DFT results

formula & system & functional & remark & result \\
\hline
gaseous Mo(MeCp)(CO)2⁻ & singlet, anion of: dicarbonyl(methylcyclopentadienyl)molybdenum & r2SCAN-D4//ωB97X-D3(BJ) & - & electronic energy of the triplet relative to the singlet 0.14 eV \\
gaseous CI2 & name: diiodomethylene & ωB97M-V//ωB97X-D3(BJ) & - & electronic energy of the triplet relative to the singlet 0.38 eV \\
gaseous IrO2⁺ & singlet, cation of: iridium dioxide & ωB97M-V//ωB97X-D3(BJ) & - & electronic energy of the triplet relative to the singlet 0.33 eV \\
gaseous Ta(NEt2)2⁺ & singlet, rearranged, cation of: bis(diethylamido)tantalum & r2SCAN-D4//ωB97X-D3(BJ) & a ground state's spin is unsure & electronic energy of the triplet relative to the singlet -0.01 eV \\
gaseous MoO2(NEt2)⁻ & singlet, anion of: (diethylamido)dioxomolybdenum & B2GP-PLYP-D3(BJ)//ωB97X-D3(BJ) & - & electronic energy of the triplet relative to the singlet 0.47 eV \\
gaseous CClI & name: chloroiodomethylene & ωB97M-V//ωB97X-D3(BJ) & - & electronic energy of the triplet relative to the singlet 0.62 eV \\
gaseous Co(CO)3⁻ & singlet, anion of: tricarbonylcobalt & r2SCAN-D4//ωB97X-D3(BJ) & - & electronic energy of the triplet relative to the singlet 0.54 eV \\
gaseous RuH3⁻ & singlet, anion of: ruthenium trihydride & PBE0-D3(BJ)//ωB97X-D3(BJ) & a ground state's spin is unsure & electronic energy of the triplet relative to the singlet 0.06 eV; electronic energy of the quintet relative to the singlet 0.49 eV \\
gaseous Ir(PF3)⁻ & singlet, anion of: (trifluorophosphine)iridium & B2GP-PLYP-D3(BJ)//ωB97X-D3(BJ) & a ground state's spin is unsure & electronic energy of the triplet relative to the singlet 0.50 eV \\
gaseous Pt(MeCp)⁺ & singlet, cation of: (methylcyclopentadienyl)platinum & r2SCAN-D4//ωB97X-D3(BJ) & - & electronic energy of the triplet relative to the singlet 0.26 eV \\
gaseous RuBr4 & name: ruthenium tetrabromide & r2SCAN-D4//ωB97X-D3(BJ) & - & electronic energy of the triplet relative to the singlet 0.21 eV; electronic energy of the quintet relative to the singlet 0.02 eV \\
gaseous Mo(O)Et⁺ & singlet, rearranged, cation of: ethyloxomolybdenum & ωB97M-V//ωB97X-D3(BJ) & a ground state's spin is unsure & electronic energy of the triplet relative to the singlet 0.09 eV \\
gaseous ZrOBr⁻ & singlet, anion of: bromooxozirconium & ωB97M-V//ωB97X-D3(BJ) & spin-contaminated & electronic energy of the triplet relative to the singlet 0.24 eV \\
gaseous WO2Cl⁻ & singlet, anion of: chlorodioxotungsten & ωB97M-V//ωB97X-D3(BJ) & - & electronic energy of the triplet relative to the singlet 0.47 eV \\
gaseous Ru(PF3)3 & name: tris(trifluorophosphine)ruthenium & ωB97M-V//ωB97X-D3(BJ) & a ground state's spin is unsure & electronic energy of the triplet relative to the singlet 0.06 eV \\
gaseous HfHF & name: fluorohydridohafnium & PBE0-D3(BJ)//ωB97X-D3(BJ) & - & electronic energy of the triplet relative to the singlet 0.23 eV \\